Simulation summary

transition-state theory on ωB97M-V//r2SCAN+rVV10 run on methyl-functionalized amorphous SiO2 (model of SiOCH) with 2.8 Si-CH3/nm² and 1.4 OH/nm², reaction OH* + aniline → NHPh* + H2O, surface cell area 1.45 nm², p = 10 Pa (remark: not checked against measurements; one patch of a glass that a learned potential made; the slab may have a lower form; with estimated vibrations) finished: Arrhenius activation energy of desorption of the gaseous product (250 °C) = 0.37 eV, log10 of the rate constant of desorption of the gaseous product in s⁻¹ (250 °C) = 13.0
PBE0-D3(BJ)//ωB97X-D3(BJ) run on RuCl4···H pre-reaction complex for gas-phase abstraction leading to RuCl3 + HCl, total electron spin 1/2 (remark: not checked against measurements; a ground state's spin is unsure; spin-contaminated) finished: enthalpy at 298 K relative to the separated reactants = -145.1 kJ/mol
PBEsol ΔSCF on r2SCAN+rVV10 geometries run on Si(100)-(2×1), with one OH and one H on each dimer, and every OH on the same side of the row, O atom (bonded to Mo; one of 2 alike) of intact adsorbed MoO2Cl2, coverage 0.85 per nm² (remark: its lab check passed, but had no case like this; at best metastable, as a reacted form is lower; less sure, as electrons probably drifted into a level that the hole pulls down) finished: core-level O 1s binding energy (from the vacuum level of the adsorbate-free surface, calibrated to one measured line) = 535.22 eV
transition-state theory on RPBE//r2SCAN+rVV10 run on clean InP(110), reaction MoO2Cl2 → MoO2Cl* + Cl* (dissociative adsorption), 1.47 nm² supercell (remark: r2SCAN+rVV10 missed its lab check on barriers) finished: log10 of the rate constant of crossing the barrier in s⁻¹ (from the adsorbed state, 100 °C) = 11.9, log10 of the rate constant of crossing the barrier in s⁻¹ (from the adsorbed state, 200 °C) = 12.0, log10 of the rate constant of crossing the barrier in s⁻¹ (from the adsorbed state, 300 °C) = 12.1, log10 of the rate constant of crossing the barrier in s⁻¹ (from the adsorbed state, 400 °C) = 12.1
HSE06-D3(BJ) on r2SCAN+rVV10 geometries run on SnSe2/SnSe2 bilayer in AbC CbA registry with the top layer rotated in plane by 180°, out-of-plane pressure of 4 GPa, stacking labeled bottom to top, anions in uppercase (remark: not checked against measurements; sensitive to the layer spacing, which this method didn't relax) finished: energy (enthalpy) relative to AbC AcB stacking = 404.86 meV per unit cell
ωB97M-V//ωB97X-D3(BJ) run on gas-phase dissociation Si(vinyl)2⁺ → Si(vinyl) + C2H3⁺ (remark: not checked against measurements) finished: dissociation energy at 0 K = 4.41 eV
r2SCAN molecular dynamics run on fluorinated m-HfO2(-111) (18.3 F/nm²), one impact of a neutral 35 eV Ar atom, incident along the normal, aimed at a point 0.1 Å from the middle of the widest gap between the top atoms, on a line that passes 1.73 Å from F 1.0 Å above the top and 1.85 Å from F 0.3 Å above the top, slab at 0 K, depths below the host's highest atom, negative above it (remark: one trajectory, not a mean) finished: kinetic energy of the slab (at 32.2 fs) = 12.57 eV, kinetic energy of the slab (at 40.4 fs) = 12.95 eV, kinetic energy of the slab (at 49.1 fs) = 15.18 eV, kinetic energy of the slab (at 58 fs) = 11.74 eV, kinetic energy of the slab (at 67 fs) = 9.98 eV, kinetic energy of the slab (at 75.9 fs) = 10.19 eV
optB88-vdW//rev-vdW-DF2 run on the reaction SiH2* → SiH* + H* on W(110) (remark: the same calculation in rev-vdW-DF2 missed its lab check) finished: activation barrier from the adsorbed reactant = 0.04 eV
PBEsol ΔSCF on r2SCAN+rVV10 geometries run on hydroxylated monoclinic ZrO2 (001) facet with 7.5 μ-OH groups per nm², Cl atom (in Cl3Hf; bonded to Hf, and to Zr of the surface; accepting an H bond from O) of the adsorbed product of the step O-H* + HfCl4 → O-HfCl3* + HCl, adsorbed at a surface density of 0.93 × 10¹⁴ per cm² (remark: not checked against measurements; the product may have lower forms) finished: core-level Cl 2p3/2 binding-energy shift (relative to Cl bonded to Hf in gaseous HfCl4) = -2.14 eV
PBEsol run on antipolar orthorhombic (Pbca) ZrO2 with Sn on 3.12% of the cation sites and uncompensated vacancies on 3.12% of the O sites, stress-free, one quasi-random Zr31SnO62 cell (remark: not checked against measurements) finished: shortest edge of the pseudocubic cell = 5.003 Å, middle edge of the pseudocubic cell = 5.089 Å, longest edge of the pseudocubic cell = 5.253 Å
HSE06 ΔSCF on r2SCAN+rVV10 geometries run on OH-terminated β-Ga2O3(010) with 5.8 terminal and 5.8 bridging hydroxyls per nm² (remark: its lab check passed, but had no case like this; its calibration, in a metal, may not carry over) finished: core-level Ga 2p3/2 binding energy (interior line, about 6 Å deep, from the vacuum level, calibrated to one measured line) = 1122.66 eV
LAK on r2SCAN geometries run on amorphous InGaZnO4, In atom (bonded to 5 O; 3.67 Å from the defect) at an O vacancy (charge +2; the missing O was bonded to 1 In, 1 Ga and 1 Zn; nearest metals Ga at 2.3 Å, In at 2.5 Å, Zn at 2.7 Å, Ga at 2.7 Å and Ga at 3.2 Å) (remark: such values missed their lab check, which had only other elements; a learned potential made the glass) finished: quadrupole coupling C_Q of ¹¹⁵In = -119 MHz